First-principles data

Within LDA, a KGaSe2(001) slab (C2/c) (21.4 Å thick) is found to have a valence band maximum below the vacuum level of 5.49 eV. Ti2W2C3 (C2/m) was studied in r2SCAN, where its computed band gap equals 0.00 eV. Within PBEsol, a CrB-type ZrSi(100) slab (9.3 Å thick) is found to have a work function φ of 3.99 eV. Within PBEsol, the point defect V_Te (q = 0) (4-fold site) in Cu2ZrSTe2 (P-1) (24-atom supercell) (remark: doubtful: the moment doesn't fit the electron count, so bands are partly filled on this k-mesh) is found to have a net spin magnetisation per cell of 1.625 Bohr magnetons and a largest local spin magnetic moment μ_spin of 0.478 Bohr magnetons.